1. monoclinic Cu5Au5Al2 (C2/m): r2SCAN nearest neighbours (Au–Al) 2.60 Å, nearest neighbours (Cu–Au) 2.62 Å, nearest neighbours (Cu–Al) 2.67 Å
2. C10H4Cl4O2 (I41/a): r²SCAN+rVV10 field gradient Vzz (O) 16.8 ×10²¹ V/m², field gradient's asymmetry (O) 0.92, quadrupole coupling size (O) 10.4 MHz, highest NQR line (O) 2.78 MHz
3. Hf3Ir2Ga3 (P-62m): r2SCAN formation energy -0.74 eV/atom
4. tetragonal platinum monoboride (PtB) (I4/mmm): r2SCAN mean interband ε2 from 800 to 2500 nm 9.8
5. LaPtGeSi (Cmcm): r2SCAN (remark: metallic, and in good metals electrons carry most of the heat) bulk over shear modulus 2.01, longitudinal sound speed 4.63 km/s, transverse sound speed 2.53 km/s, mean sound speed 2.82 km/s, Debye temperature 308 K, minimum lattice thermal conductivity 0.72 W/(m K)
6. hexagonal Nd2Tl (P63/mmc): r2SCAN wavelength (dip in reflectance) 440 nm, reflectance (dip in reflectance) 42 %
7. rhombohedral NaLi6SbO6 (R-3m): r2SCAN mean Bader charge (Na) 0.89 e, mean Bader charge (Li) 0.88 e, mean Bader charge (Sb) 3.01 e, mean Bader charge (O) -1.53 e
8. monoclinic Na2In2As3 (C2/m): r²SCAN+rVV10 mean Bader charge (Na) 0.84 e, mean Bader charge (In) 0.68 e, mean Bader charge (As) -1.01 e
9. trigonal Ag2ZrTi2S6 (P-31m): r2SCAN mean Bader basin volume (Ag) 18.1 Å³, mean Bader basin volume (Zr) 12.4 Å³, mean Bader basin volume (Ti) 9.6 Å³, mean Bader basin volume (S) 24.6 Å³
10. monoclinic La3Ag4In2 (C2/m): r2SCAN formation energy -0.43 eV/atom
11. monoclinic Na2MgCdF6 (P21/c): r2SCAN nearest neighbours (Mg–F) 1.97 Å, nearest neighbours (Cd–F) 2.20 Å, nearest neighbours (Na–F) 2.27 Å
12. triclinic CuS2O7 (P-1): r2SCAN volume 13.7 Å³/atom
13. GaSi3C3N (Pm): r²SCAN + spin-orbit coupling valence spin splitting 0.00 meV, conduction spin splitting 1 meV
14. rhombohedral K4HoAc3S8 (R-3m): r²SCAN+rVV10 electron mass (in the ab plane) 0.55 m_e, electron mass (along c) 0.87 m_e
15. monoclinic Tl2HfCl2F4 (C2/m): r²SCAN+rVV10 volume 20.8 Å³/atom
16. Cu2AuSi (Pmm2): r2SCAN interband ε2 (0.5 eV) 27, interband ε2 (0.75 eV) 27, interband ε2 (1 eV) 29, interband ε2 (1.25 eV) 36, interband ε2 (1.5 eV) 31, interband ε2 (2 eV) 13
17. monoclinic La8Ga2Sn (C2/m): r2SCAN width of hyperbolic range 0.00 eV, mean interband ε2 from 800 to 2500 nm 50
18. anti-B-sesquioxide-type magnesium nitride: r2SCAN bulk over shear modulus 1.58, longitudinal sound speed 8.77 km/s, transverse sound speed 5.14 km/s, mean sound speed 5.70 km/s, Debye temperature 751 K, minimum lattice thermal conductivity 2.1 W/(m K)
19. Na5B2P3O13 (P21): HSE06 calculated least direct gap 7.17 eV, calculated band gap with spin-orbit coupling 7.14 eV
20. Be2GeCl6 (C2/c): r²SCAN shifted to the HSE06 gap refractive index at long wavelengths 1.87, electronic permittivity 3.51, refractive index at 589 nm 1.92, birefringence at long wavelengths 0.053, birefringence at 589 nm 0.065, Abbe number 26
21. hexagonal HfIrSn (P-62m), Mössbauer signal from 119Sn nuclei: r2SCAN isomer shift against CaSnO3 or SnO2 (Sn) 1.36 mm/s, quadrupole splitting (Sn) 0.27 mm/s, field gradient Vzz (Sn) -3.20 ×10²¹ V/m², field gradient's asymmetry (Sn) 0.21
22. trigonal Sr2NiCu3Si2 (P3m1): r2SCAN formation energy -0.36 eV/atom
23. tetragonal FeCoNi2 (P4/mmm): r2SCAN bulk modulus 210 GPa
24. Ba3AsP (P21/c): r²SCAN+rVV10 elastic constant (C44) 14.8 GPa, elastic constant (C55) 8.9 GPa, elastic constant (C66) 13.1 GPa, elastic constant (C15) 1.1 GPa, elastic constant (C25) -2.2 GPa, elastic constant (C35) 0.7 GPa